bare monoclinic HfO2(-111), surface O atom (bonded to 2 Hf, and to Br of the adsorbate; 0.1 Å above the adsorbate-free surface's top heavy atom) beside reacted Br2 (split into Br (on Hf) and Br (on O)), coverage 0.76 per nm²
functional: PBEsol ΔSCF on r2SCAN+rVV10 geometries
remark: its lab check passed, but had no case like this; other products may be lower; less sure, as electrons probably drifted into a level that the hole pulls down
O 1s core ionization energy (relative to the vacuum level of the surface with no adsorbate, calibrated using one experimental peak): 537.11 eV
O 1s CLS relative to the substrate component: 1.46 eV